First-principles data

GGA-PBE run on BiNaSe2 [Fd-3m, cubic] finished: CBM effective mass = 0.24 m_e
r²SCAN run on ordered Ba0.5Sr0.5ZrO3 [P4/mmm, tetragonal], sheared by +5.4% between the [100] and [001] axes finished: CBM effective mass = 0.50 m_e
revPBE+D3(BJ) run on In2GaAlSe6, sheet finished: CBM effective mass = 0.32 m_e
GGA-PBE run on C6Si5Sn [P3m1, trigonal], +2.25% (0001) biaxial strain, out-of-plane dimension fixed finished: CBM effective mass = 0.40 m_e
GGA-PBEsol run on LuBi2O4Cl [P4/mmm] finished: CBM effective mass = 0.25 m_e
LDA run on Ga2BAl3N6 [P31m], +1% biaxial strain in the (0001) plane finished: CBM effective mass = 0.30 m_e
LDA run on ordered Mg0.6Zn0.4O [R-3m, rhombohedral], biaxially strained by -3% in the (0001) plane finished: CBM effective mass = 0.31 m_e
LDA run on Mg2Zn3O5 [R3m] finished: CBM effective mass = 0.24 m_e